{"formula": "Cr4Ru", "sg": "I4/m", "xc": "r²SCAN", "unit-cell edge length a [Å]": 6.438, "lattice constant c [Å]": 2.855, "density [g/cm^3]": 8.675, "nearest-neighbor distance averaged over all atoms [Å]": 2.465, "shortest Cr nearest-neighbour distance [Å]": 2.443, "distance from chromium to the furthest atom in its first coordination sphere [Å]": 2.992}